DFT results

With r²SCAN+rVV10, we obtain for a neutral P interstitial in In3AlPSb3 (Pmm2) (32-atom cell) a net spin moment of the cell of 1 μB and a largest spin moment on one atom of 0.216 μB.
With r2SCAN meta-GGA, we obtain for Na substituting for Sr in Sr2PdTeO6 (C2/m) (1 in 6) a net spin moment of the cell of 1 μB and a largest spin moment on one atom of 0.178 μB.